{"formula": "PdAu6Ga", "sg": "I4/mmm", "xc": "PET-OMat-S (machine-learned potential)", "lowest q = 0 optical phonon frequency ν_opt (minus sign if imaginary) [cm⁻¹]": 38.19}
{"formula": "Cs2PtTeO6", "sg": "P-3m1", "xc": "PBEsol", "lowest q = 0 optical phonon frequency ν_opt (minus sign if imaginary) [cm⁻¹]": 26.66, "mean high-frequency relative permittivity": 3.660, "mean long-wavelength refractive index": 1.913, "optical anisotropy Δn (ne − no)": 0.589}
{"formula": "ZrCoO₃", "sg": "R3̄", "xc": "rigid-ion Morse (force field)", "lowest q = 0 optical phonon frequency ν_opt (minus sign if imaginary) [cm⁻¹]": 136.3}
{"formula": "dhcp Al", "sg": "P63/mmc", "xc": "r2SCAN", "lowest q = 0 optical phonon frequency ν_opt (minus sign if imaginary) [cm⁻¹]": 96.43}
{"formula": "BiCdTl₃", "sg": "P2₁/m", "xc": "PBEsol", "lowest q = 0 optical phonon frequency ν_opt (minus sign if imaginary) [cm⁻¹]": 21.91}
{"formula": "CoPd5", "sg": "Cmmm", "xc": "MEAM (force field)", "lowest q = 0 optical phonon frequency ν_opt (minus sign if imaginary) [cm⁻¹]": 133.6}
{"formula": "PtRh₂Lu₃", "sg": "P4/mmm", "xc": "HSE06", "lowest q = 0 optical phonon frequency ν_opt (minus sign if imaginary) [cm⁻¹]": 54.12}
{"formula": "AlMn₂", "sg": "I4/mmm", "xc": "PBEsol", "lowest q = 0 optical phonon frequency ν_opt (minus sign if imaginary) [cm⁻¹]": 313.8}
{"formula": "Co₂GdGe₂", "sg": "I4/mmm", "xc": "PET-OMat-S (machine-learned potential)", "remark": "not the ground state", "lowest q = 0 optical phonon frequency ν_opt (minus sign if imaginary) [cm⁻¹]": 113.1}
{"formula": "GdOH", "sg": "R3̄m", "xc": "MACE-MPA-0 (machine-learned potential)", "lowest q = 0 optical phonon frequency ν_opt (minus sign if imaginary) [cm⁻¹]": 96.99}
{"formula": "Ba6AlSbAs", "sg": "P-6", "xc": "PET-OMat-S (machine-learned potential)", "lowest q = 0 optical phonon frequency ν_opt (minus sign if imaginary) [cm⁻¹]": 35.49}
{"formula": "Hf₂Mn₂CSi₂", "sg": "I4/mmm", "xc": "PET-OMat-S (machine-learned potential)", "lowest q = 0 optical phonon frequency ν_opt (minus sign if imaginary) [cm⁻¹]": 93.79}
{"formula": "Mo₅Cr₄Nb", "sg": "P4/mmm", "xc": "PET-OMat-S (machine-learned potential)", "lowest q = 0 optical phonon frequency ν_opt (minus sign if imaginary) [cm⁻¹]": 62.42}
{"formula": "CsNa2As", "sg": "Fm-3m", "xc": "PBEsol", "lowest q = 0 optical phonon frequency ν_opt (minus sign if imaginary) [cm⁻¹]": 62.12}
{"formula": "SrPd2ZnAl", "sg": "I-4m2", "xc": "PET-OMat-S (machine-learned potential)", "lowest q = 0 optical phonon frequency ν_opt (minus sign if imaginary) [cm⁻¹]": 82.91}
{"formula": "hexagonal close-packed Ni", "case": "-2% isotropic strain within the (101̄0) plane", "xc": "LDA", "lowest q = 0 optical phonon frequency ν_opt (minus sign if imaginary) [cm⁻¹]": 156.4}